First-principles data

the reaction cyclo[C(CH(CH3)2)CHCHC(CH3)(O)CHCH]* → cymene* + O* on Ru(10-11), cymene: p-cymene by rev-vdW-DF2 (remark: this method missed its lab check) -> forward barrier E$_a$,fwd, referenced to the adsorbed reactant 0.42 eV